Calculated properties

| Crystal | Symmetry | System | Functional | Remark | Result |
|---|---|---|---|---|---|
| (101) surface of α-cristobalite SiO2 with 4.9 Q³ silanols/nm² | - | band of the bend of OH bonded to Si (mixed with the motion of the slab's own bonds; Si-O stretch of OH bonded to Si; 2 modes per cell) at the reacting site before the step O-H* + Ru(EtCp)(dmpd) → O-Ru(EtCp)* + Hdmpd (dmpd = 2,4-dimethylpentadienyl), 1.6 nm² surface cell | r2SCAN+rVV10 | such values missed their lab check in r2SCAN+rVV10 | harmonic wavenumber (intensity-weighted mean) 982 cm-1; harmonic wavenumber with D in place of H 770 cm-1 |
| beta-silicon nitride | P6_3/m, hexagonal | O-C pair (O_i–C_N), charge +1, Cs symmetry, local vibrational mode: the highest of 2, mainly a stretch of O-C | HSE06 at r2SCAN's lattice | - | harmonic wavenumber 1775 cm-1 |
| (2×1) phase of H-covered Si(001) | - | band of the bend of GeH bonded to Ge and two Si (4 modes per cell) at the reacting site before the step BH3(g) + H* → BH2* + H2(g) (at a surface Ge atom next to Ge), 2.4 nm² surface cell | PBEsol | - | harmonic wavenumber (intensity-weighted mean) 544 cm-1 |
| baddeleyite-type hafnia | - | Si incorporated on the Hf sublattice (Si_Hf), charge 0, C1 symmetry, local vibrational mode: the highest of 2, mainly a stretch of O-Si | RPBE at r2SCAN's lattice | its lab check passed, but had no case like this | harmonic wavenumber 913 cm-1 |